formula	symmetry	functional	computed VBM–CBM gap [eV]
InGaCdO₄	R3m	DFT-PBE	0.59